Compound  Space group  Method  Remark  Energy of mixing from WGe2 and WAl2 in the I4/mmm structure [meV/atom]
AlWGe  I4mm  HSE06  doubtful: it includes the strain energy of another functional's geometry  -103.3
AlW₂Ge₃  Amm2  LDA  doubtful: it includes the strain energy of another functional's geometry  -73.56